| formula | space group | case | functional | remark | result |
|---|---|---|---|---|---|
| Ge-H bond cleavage in Ge(SiH₃)₃-H (SiGe cluster model) by aqueous HF | - | 3 further explicit waters, etchant at 1 mol/L, direct path with no adduct | ωB97M-V/SMD//B3LYP-D4 | this method missed its lab check | electronic energy ΔE of the prereaction complex referenced to the free reactants -18.7 kJ mol⁻¹; electronic energy of the transition state relative to the separated reactants (Ge-F forms, Ge-H breaks and H transfer) 112.7 kJ/mol; ΔEel(separated reactants → product complex) -2.0 kJ mol⁻¹ |
| cubic gallium monoarsenide (GaAs) | F4̄3m | in tension along [210], other stresses relaxed | r²SCAN | - | min. phonon freq. (20% tensile strain, small-supercell q-points, excl. Γ acoustic modes, imaginary if < 0) 1.78 THz |
| Co(NO) adsorbed on CoSi(100) exposing both Co and Si atoms | - | - | r²SCAN+rVV10//rev-vdW-DF2 | the same calculation in rev-vdW-DF2 missed its lab check; the slab's lower magnetic state isn't used | formation energy relative to Co(s), NH₃(g), H₂O(g) and H₂(g) 2.75 eV |
| reaction 3 IrCp(CO)2(g) + 5 SiH4(g) → Ir3Si5(s) + 3 CpH(g) + 6 CO(g) + 17/2 H2(g) | - | - | CCSD(T) with measured sublimation enthalpies and rev-vdW-DF2's formation energy of the solid | - | ΔH_298K for the reaction -3.39 eV |
| pristine monoclinic ZrO₂(1̄11) | - | etch step F2(g) → F (on 1 O and 1 Zr) + F (on 1 Zr) (F2 breaking its F-F bond), 1.33 nm² cell | r²SCAN+rVV10 | charges from the smooth valence density | net Bader charge on the atoms originating from the gas, with the products adsorbed -0.95 e |
| O-transfer step from adsorbed MoO₂I₂ to the Mo(110) surface, MoO₂I₂* → MoOI₂* + O* | - | - | harmonic transition-state theory on RPBE//rev-vdW-DF2 | it probably has a faster way to split | log10 of the forward rate constant in s⁻¹ at 200 °C 8.9; log10 of the forward rate constant in s⁻¹ at 300 °C 9.6; log10 of the forward rate constant in s⁻¹ at 400 °C 10.1; log10 of the site-normalized backward rate constant in s⁻¹ at unit coverages, 300 °C 6.4; log10 of the reaction probability per gas-surface collision at 300 °C 0.0 |
| gaseous AsO2 | - | name: arsenic dioxide | ωB97X-D3(BJ) | - | zero-point energy EZP 0.131 eV |
| SiH3(NMe2) adsorbed on β-Si3N4(0001) with 6.0 OH and 6.0 NH per nm² | - | coverage 0.67 per nm², intact | r²SCAN+rVV10 | not checked against measurements; the surface is metastable, as it has a lower form | Ead (negative values indicate attraction to the surface) -0.68 eV |
| amorphous InGaZnO₄ | - | Zn atom (bonded to 4 O; 3.09 Å from the defect) at an O vacancy (charge 0; the missing O was bonded to 3 In; nearest metals In at 1.7 Å, In at 1.8 Å, In at 2.1 Å, Zn at 3.1 Å and In at 3.2 Å) | HSE06 on r²SCAN geometries | such values missed their lab check; a learned potential made the glass | nuclear quadrupole coupling constant C_Q of ⁶⁷Zn 28.8 MHz |
| hydrogenated amorphous silicon nitride (SiN:H) with 20% H (modelled as Si44N62H26) | - | one NH3 molecule, at one cell's lowest site, centred 2.24 Å from the nearest atom of the undisturbed glass, closest contact N to Si 1.83 Å, at rest | r²SCAN+rVV10 | the glass is a bond-switching model; bonds of the glass change; for the intact gas, which may also react with the glass | highest harmonic eigenfrequency of the guest with the glass immobilised 3390 cm⁻¹; 2nd largest harmonic wavenumber of the guest species with the host immobilized 3380 cm⁻¹; 3rd largest harmonic wavenumber of the guest species with the host immobilized 3320 cm⁻¹; 4th highest harmonic vibrational wavenumber of the guest in the rigid glass 1590 cm⁻¹; 5th highest harmonic vibrational wavenumber of the guest in the rigid glass 1580 cm⁻¹; 6th highest harmonic vibrational wavenumber of the guest in the rigid glass 1390 cm⁻¹ |
| gaseous Hf(NH3) | - | name: amminehafnium | PBE0-D3(BJ)//ωB97X-D3(BJ) | the singlet is spin-contaminated, so the true gap is probably about twice this | singlet energy relative to the triplet (without ZPE) 0.29 eV |
| oxygen interstitial close to the amorphous Al₂O₃/amorphous InGa₃Zn₂O₈ interface | - | 6.4 Å into the amorphous InGa3Zn2O8 from interface 2, bonded to 1 O at charge +2, bonded to 1 Ga + 2 In + 1 Zn at charge -2 | HISS | one site in one model; a metastable level in HSE06; the defect moves or rebonds away from this site; the same calculation in HSE06 missed its lab check | -1/-2 CTL referenced to the VBM of amorphous InGa₃Zn₂O₈ 1.56 eV |
| single Cu adatom on Cu(110) at +1.5% biaxial strain | - | - | transition-state theory on PBEsol with r²SCAN+rVV10's prefactor | not checked against measurements | rate constant k_hop(25 °C) per path, second easiest direction 1.3e-10 s⁻¹; rate constant k_hop(100 °C) per path, second easiest direction 4.1e-06 s⁻¹; rate constant k_hop(250 °C) per path, second easiest direction 0.56 s⁻¹; rate constant k_hop(400 °C) per path, second easiest direction 390 s⁻¹ |
| OH-terminated amorphous HfO₂ (6.7 OH nm⁻²) | - | bis(ethylcyclopentadienyl)ruthenium adsorbed on a full inhibitor layer of acetic acid (bound by AcOH + OH* → C2H3O2* + H2O; 6.7 per nm²), less one molecule per cell,, 1.19 nm² cell | HSE06-D3(BJ)//r²SCAN+rVV10 | not checked against measurements; one patch of a glass that a learned potential made | molecular adsorption energy (negative if bound) -0.71 eV |
| aqueous-phase reaction between H₂O₂ and Si(OH)₂(SiH₃)₂ forming H₂O and Si(OH)₂(SiH₃)(OSiH₃) | - | undissociated molecules at 1 mol/L in pure water, no explicit solvent | r²SCAN-D4/SMD//B3LYP-D4 | checked against only a few measurements | reaction free energy at 25 °C -534.9 kJ mol⁻¹ |
| amorphous SiO2 with 4.1 Si-CH3 per nm² | - | C atom (in C2H4; bonded to 2 H and C, and to Si of the surface) of reacted C2H4 (turned into C3H7 (with CH3 from the slab, on Si)), coverage 0.69 per nm² | r²SCAN ΔSCF on r²SCAN+rVV10 geometries | not checked against measurements; one small patch, and a learned potential made the glass; other products may be lower | C 1s core-level shift with respect to C bound to 2 H and another C in gaseous C₂H₄ -1.49 eV; C 1s chemical shift in the initial-state approximation, referenced to carbon bonded to 2 H and one C in the free C₂H₄ molecule -0.33 eV; C 1s final-state shift vs. C with 2 H and one C as nearest neighbors in C₂H₄ vapor -1.16 eV |
| bare Cu2O(111) | - | ordered monolayer of the phosphonic acid C6H7O3P (R-PO(OH)2 → RPO3H* + H*, R = phenyl, H* on a surface anion), 3.23 molecules per nm², 1 per cell | BEEF-vdW on rev-vdW-DF2 geometries | not checked against measurements; a non-stoichiometric surface may be more stable; includes a rearrangement of the surface | SAM formation energy per molecule vs the unfunctionalized surface and gas-phase precursor (negative if exothermic) -2.21 eV |
| cleavage of the SF₂–O bond in gas-phase SOF₂ | - | - | r²SCAN-D4//ωB97X-D3(BJ) | not checked against measurements | ΔE_diss(0 K) 5.77 eV |
| In-Ga-O in the amorphous phase (In:Ga at. ratio 1:1) | - | O atom (bonded to 2 In and 2 Ga; 3.13 Å from the defect) at an O vacancy (charge +2; the missing O was bonded to 2 In and 1 Ga; nearest metals Ga at 2.5 Å, In at 2.5 Å, In at 2.6 Å, Ga at 2.7 Å and In at 3.4 Å) | LAK on r²SCAN geometries | such values missed their lab check; a learned potential made the glass | oxygen-17 quadrupolar coupling C_Q -1.95 MHz |
| the reactant complex of the gas-phase reaction Mo(MeCp)(CO)(NO) + Si(OH)(NH2)3 → MoH(OSi(NH2)3)(MeCp)(CO)(NO) | - | singlet; second reactant: a molecular model of a silanol on nitride; surface modeled: silicon nitride | ωB97X-D3(BJ) | - | scissile H–O bond distance 0.97 Å; Mayer bond index of the H-O bond that the reaction cleaves 0.90; Mo–H separation for the bond created by the reaction 3.45 Å; bond order (Mayer) of the Mo–H bond formed on going from reactants to products 0.00; Mo–O separation for the bond created by the reaction 3.70 Å; bond order (Mayer) of the Mo–O bond formed on going from reactants to products 0.02 |
| Ga-Zn-O in the amorphous phase (Ga:Zn at. ratio 1:1) | - | O atom (neighbours Ga at 1.81 Å (which has 4 O), Zn at 1.86 Å (3 O), Zn at 1.96 Å (4 O); 2.75 Å from the defect) at an O vacancy holding one H (charge +1; as H on metal; the missing O was bonded to 2 Ga and 2 Zn; nearest metals Ga at 1.8 Å, Zn at 2.0 Å, Ga at 2.5 Å, Zn at 2.7 Å and Zn at 2.9 Å) | HSE06 ΔSCF on r²SCAN geometries | not checked against measurements; a learned potential made the glass; without the cell's charged background, about 0.2 eV higher per unit of positive charge | O 1s chemical shift in binding energy, referenced to the average of all O sites in the defect-free film 0.19 eV |
| iridium (111) surface, bare before adsorption, with 5.2 × 10¹⁴ Br atoms/cm² adsorbed | - | 0.76 nm² cell | r²SCAN+rVV10 | - | total number of ruptured back bonds in the cell 0.0 |
| free-standing (100) film of 6 cation layers cut from body-centred tetragonal (P42/mnm) GaN | - | indexed on a 5.5 × 5.5 × 3.2 Å cell, 2×1 cell, with 2 HF taken up on each face per 35 Å² cell | r²SCAN on r²SCAN+rVV10 geometries | not checked against measurements; sensitive to the arrangement of H | absolute difference in E_vac between the top and bottom surfaces 0.00 eV |
| attack of aqueous F⁻ that breaks the Si–Si bond of the SiGe cluster model SiH₂(OH)-Si(GeH₃)₃ | - | 3 further explicit waters, etchant at 1 mol/L, associative path | PBE0-D3(BJ)/SMD//B3LYP-D4 | this method missed its lab check; in ωB97M-V/SMD it lies below a neighboring minimum, so is no barrier from that side | free energy of the Si–Si cleavage transition state TS2 at 25 °C relative to the reactants at infinite separation 35.0 kJ mol⁻¹ |
| gaseous Ti(tBu)(OMe)3 | - | - | PBE0-D3(BJ) | - | Ti-C bond length (central atom to ligand) 2.094 Å; Ti-O bond length (central atom to ligand) 1.785 Å; IAO atomic charge at the Ti centre 1.42 e; Bader charge of the central Ti atom 2.17 e |
| amorphous Al2O3 with 7.2 OH per nm² | - | reaction OH* + Si(nBu)(OH)3 → C4H11O3Si* + H2O (Si(nBu)(OH)3 = butyltrihydroxysilane), 1.11 nm² cell, gas at 10 Pa | transition-state theory on HSE06-D3(BJ)//r²SCAN+rVV10 | r2SCAN+rVV10 missed its lab check on sticking probabilities; one patch of a glass that a learned potential made; the slab has a lower form; with estimated vibrations | activation energy of the reaction from the adsorbed state, from the local Arrhenius slope at 250 °C 0.47 eV; decadic logarithm of the rate coefficient in s⁻¹ for reaction out of the adsorbed state at 250 °C 9.3; log10 of the reverse rate constant in s⁻¹ at 250 °C 12.9; log10 of the reactive sticking probability at 250 °C 0.0 |
| 2H-molybdenum(IV) selenide | P6₃/mmc | substitutional sodium on the molybdenum site (Na_Mo) | r²SCAN+rVV10 with HSE06 band edges | not converged with the cell's size; a charge may not be stable | transition level ε(0/+) measured from the VBM 0.06 eV; transition level ε(0/+) measured down from the CBM 1.34 eV |
| reaction vtms* → Si(CH3)2(CHCH2)* + CH3* on Al-terminated θ-CuAl2(001) | - | vtms: vinyltrimethylsilane, SiC5H12 | optB88-vdW//rev-vdW-DF2 | the same calculation in rev-vdW-DF2 missed its lab check | ETS − EIS, with the adsorbed reactant as initial state 1.69 eV; transition-state energy relative to the gas-phase reactant 0.11 eV |
| the reaction MoH(Cp)* → MoH* + (Cp)* on Mo/N-terminated β-Mo2N(001) | - | - | r²SCAN+rVV10//rev-vdW-DF2 | this method puts whole depositions too far uphill | ΔE_rxn (species adsorbed separately) 1.11 eV |
| gaseous MnS | - | name: manganese monosulfide | CCSD(T)//ωB97X-D3(BJ) | not checked against measurements | vertical IE 8.16 eV; adiabatic ionization potential 8.08 eV; VEA 1.75 eV |
| wurtzite Al0.67Sc0.33N with Si on 12.5% of the cation sites and compensating vacancies on 4.17% of the cation sites | - | stress-free, one quasi-random Al24Sc16Si6N48 cell | r²SCAN | the same calculation in r2SCAN+rVV10 missed its lab check | kt2 (electromechanical coupling) 14.6 % |
| gaseous Fe(chd)(CO)2⁺ | - | doublet, cation of: dicarbonyl(1,3-cyclohexadiene)iron | r²SCAN-D4//ωB97X-D3(BJ) | - | electronic energy of the S = 3/2 state relative to the S = 1/2 state 0.81 eV |